First-principles data

one Hf atom on free-standing monolayer 1H-MoS2 with O in place of one S of the upper face (at the transition state for passing through) was studied in r2SCAN+rVV10, where its shortest Hf-Mo distance equals 2.54 Å and its deformation energy of the sheet equals 8.48 eV.